Simulation summary

Q: What does MACE-MPA-0+D3(BJ) (machine-learned potential) give for H2HgNCl (Pmma) (uniaxial strain ε = -1% along [010])?
A: The lowest Γ-point phonon frequency excluding acoustic modes (imaginary reported as negative) is 40.29 cm⁻¹.

Task: estimate the DFT-r2SCAN result for Zr2As (I4/mmm) (under 16 GPa).
Answer: lowest Γ-point phonon frequency excluding acoustic modes (imaginary reported as negative) 106.8 cm⁻¹

Q: What does PET-OMat-S (machine-learned potential) give for Cs2TiF4Cl2 (C2/m) (under 2 GPa)?
A: The lowest Γ-point phonon frequency excluding acoustic modes (imaginary reported as negative) is 36.17 cm⁻¹.

Q: What does DFT-PBEsol give for LiScPb2O6 (R3) (uniaxial strain ε = -0.8% along [11-20])?
A: The lowest Γ-point phonon frequency excluding acoustic modes (imaginary reported as negative) is 118.3 cm⁻¹.

Q: What does DFT-PBEsol give for CdSrBiAsO6 (R3)?
A: The lowest Γ-point phonon frequency excluding acoustic modes (imaginary reported as negative) is 93.24 cm⁻¹.

Q: What does DFT-r2SCAN give for CuCNSe (P6_3mc) (constrained to the CuCNS lattice)?
A: The lowest Γ-point phonon frequency excluding acoustic modes (imaginary reported as negative) is -29.78 cm⁻¹.

Task: estimate the DFT-PBEsol result for YLaAl4 (F-43m).
Answer: lowest Γ-point phonon frequency excluding acoustic modes (imaginary reported as negative) 131.3 cm⁻¹

Q: What does DFT-r2SCAN give for ReMoB2 (Amm2)?
A: The lowest Γ-point phonon frequency excluding acoustic modes (imaginary reported as negative) is 150.3 cm⁻¹.

Task: estimate the MACE-MPA-0 (machine-learned potential) result for CaPd2PSi (I4mm).
Answer: lowest Γ-point phonon frequency excluding acoustic modes (imaginary reported as negative) 80.09 cm⁻¹

Task: estimate the DFT-PBEsol result for tetragonal Ag2CdI4 (I-42m) (under biaxial strain of +2.4% in the (100) plane).
Answer: lowest Γ-point phonon frequency excluding acoustic modes (imaginary reported as negative) 30.07 cm⁻¹, average high-frequency dielectric constant 5.013 and long-wavelength index of refraction (isotropic average) 2.239

Task: estimate the SevenNet-0 (machine-learned potential) result for Ag2Se (P-3m1).
Answer: lowest Γ-point phonon frequency excluding acoustic modes (imaginary reported as negative) 45.05 cm⁻¹

Q: What does r2SCAN+rVV10 give for ZrPt2S2Te4 (P3m1) (under 1 GPa)?
A: The lowest Γ-point phonon frequency excluding acoustic modes (imaginary reported as negative) is 28.51 cm⁻¹.

Q: What does DFT-HSE06 give for Y3Ga2InN6 (C2/m)?
A: The lowest Γ-point phonon frequency excluding acoustic modes (imaginary reported as negative) is -307.7 cm⁻¹.

Task: estimate the DFT-PBEsol result for Mg2Zr2Zn (I4/mmm).
Answer: lowest Γ-point phonon frequency excluding acoustic modes (imaginary reported as negative) 92.16 cm⁻¹, ab-plane electron-phonon resistivity at 300 K 28.08 μΩ·cm, c-axis electron-phonon resistivity at 300 K 132.6 μΩ·cm, electron-phonon coupling constant λ 0.470 and electron MFP at 300 K 4.824 nm

Q: What does PET-OMat-S (machine-learned potential) give for BiInO3 (Pna21) (+1.5% biaxial strain in the (010) plane)?
A: The lowest Γ-point phonon frequency excluding acoustic modes (imaginary reported as negative) is 60.17 cm⁻¹.

Task: estimate the DFT-PBEsol result for Cu2ZnSiO4 (C2/m).
Answer: lowest Γ-point phonon frequency excluding acoustic modes (imaginary reported as negative) 116.6 cm⁻¹, direction-averaged lattice contribution to the thermal conductivity at 300 K 14.07 W/m-K and direction-averaged lattice contribution to the thermal conductivity at 300 K with every element isotopically pure 14.36 W/m-K

Q: What does HSE12s give for CaYSeS (R3m)?
A: The lowest Γ-point phonon frequency excluding acoustic modes (imaginary reported as negative) is 157.1 cm⁻¹.

Task: estimate the DFT-PBEsol result for ScAl3N4 (R3m) (under biaxial strain of +1.5% in the (0001) plane).
Answer: lowest Γ-point phonon frequency excluding acoustic modes (imaginary reported as negative) 102.0 cm⁻¹, average high-frequency dielectric constant 5.428, long-wavelength index of refraction (isotropic average) 2.330 and birefringence Δn (n_e − n_o) -0.059

Task: estimate the DFT-PBEsol result for Mo6B3C (Amm2).
Answer: lowest Γ-point phonon frequency excluding acoustic modes (imaginary reported as negative) 127.7 cm⁻¹

Q: What does rVV10 give for GeSe2 (P63mc) (remark: doubtful: it relaxed to a cell whose proportions differ from the given one's by over 8%)?
A: The lowest Γ-point phonon frequency excluding acoustic modes (imaginary reported as negative) is 22.62 cm⁻¹.

Task: estimate the DFT-r2SCAN result for CsSbBr6 (R-3) (constrained to the CsSbCl6 lattice).
Answer: lowest Γ-point phonon frequency excluding acoustic modes (imaginary reported as negative) 53.71 cm⁻¹

Task: estimate the Tersoff (force field) result for SiGe (Imm2) ((001) biaxial strain, ε_∥ = -2.4%, ε_⊥ = 0).
Answer: lowest Γ-point phonon frequency excluding acoustic modes (imaginary reported as negative) 186.2 cm⁻¹

Q: What does rVV10 give for Cl (I4/m) (remark: doubtful: two programs disagree under rVV10)?
A: The lowest Γ-point phonon frequency excluding acoustic modes (imaginary reported as negative) is -34.40 cm⁻¹.

Q: What does rVV10 give for PdTeSe (P2_1/c)?
A: The lowest Γ-point phonon frequency excluding acoustic modes (imaginary reported as negative) is 51.43 cm⁻¹.